First-principles data

According to r2SCAN+rVV10, the reaction HfCp(NMe2)3 → Hf(C5H5)(NMe2)2* + NMe2* (HfCp(NMe2)3 = (cyclopentadienyl)tris(dimethylamido)hafnium) at a full inhibitor layer of butyl(dimethylamino)dimethylsilane (bound by SiMe2(nBu)(NMe2) → SiC8H20N* + ½ H2; 1.3 per nm²), less one molecule per cell, on clean (111) facet of Cu (supercell area of 1.48 nm²) (remark: the inhibitors move aside, over an unknown barrier) has a reacting Hf-N distance at the transition state of 3.19 Å, a reacting Hf-Cu distance at the transition state of 2.92 Å and a reacting N-Cu distance at the transition state of 1.94 Å.

At the r2SCAN+rVV10 level, the reaction [C5H14NSi]* + Hf(OiPr)4 → OiPr* + [C5H14NSi]Hf(OiPr)3* (Hf(OiPr)4 = tetraisopropoxohafnium) at a full inhibitor layer of (dimethylamino)trimethylsilane (bound by SiMe3(NMe2) → SiC5H14N* + ½ H2; 2.0 per nm²) on clean (110) facet of W (supercell area of 1.48 nm²) shows a reacting Hf-N distance at the transition state of 2.37 Å, a reacting Hf-O distance at the transition state of 2.78 Å and a reacting O-W distance at the transition state of 2.27 Å.

At the r2SCAN+rVV10 level, the reaction Hf(NMe2)4 → Hf(NMe2)3* + NMe2* (Hf(NMe2)4 = tetrakis(dimethylamido)hafnium) at a full inhibitor layer of benzaldehyde (bound by benzaldehyde → C7H5O* + ½ H2; 2.5 per nm²) on clean (0001) facet of Ru (supercell area of 1.57 nm²) (remark: an unconfirmed saddle; the inhibitors move aside, over an unknown barrier) shows a reacting Hf-N distance at the transition state of 2.33 Å and a reacting N-Ru distance at the transition state of 2.75 Å.